{"formula": "polar o-ZrO₂ with 6.25% of the cations replaced by In and 1.56% of the O sites left vacant as compensation", "case": "biaxially strained (0%) (111) film, single Zr₃₀In₂O₆₃ SQS, coherent polarization reversal, O-crossing path through Pbcm (cation planes traversed)", "xc": "HSE06 on r2SCAN+rVV10 geometries", "remark": "not checked against measurements", "switching barrier [meV per formula unit]": 176.6}
{"formula": "polar orthorhombic (Pca21) HfO2 with Sc on 6.25% of the cation sites and compensating vacancies on 1.56% of the O sites", "case": "(111) film at -1% biaxial strain, one quasi-random Hf30Sc2O63 cell, uniform polarization reversal with the polar and spacer layers swapping roles", "xc": "r2SCAN", "remark": "not checked against measurements", "switching barrier [meV per formula unit]": 70.7, "energy of the reversed state relative to the start, with the dopants left in place [meV per formula unit]": 14.0, "spontaneous polarization (half the charge switched along c) [μC/cm²]": 51.4}
{"formula": "wz-GaN with a cation-site In concentration of 16.7%", "case": "(0001) thin film, in-plane biaxial strain +3%, one Ga₄₀In₈N₄₈ quasirandom supercell, homogeneous ferroelectric switching along the path through the planar h-BN-like configuration", "xc": "HSE06 on r2SCAN+rVV10 geometries", "remark": "not checked against measurements", "switching barrier [meV per formula unit]": 421.7}
{"formula": "polar o-Hf₀.₅Zr₀.₅O₂ with 6.25% of the cations replaced by Er and 1.56% of the O sites left vacant as compensation", "case": "biaxially strained (+2%) (001) film, single Hf₁₅Zr₁₅Er₂O₆₃ SQS, coherent polarization reversal, O-crossing path through Pbcm (cation planes traversed)", "xc": "PBEsol", "remark": "not checked against measurements", "switching barrier [meV per formula unit]": 154.2, "energy of the reversed state relative to the start, with the dopants left in place [meV per formula unit]": 3.9, "spontaneous polarization (half the charge switched along c) [μC/cm²]": 68.6}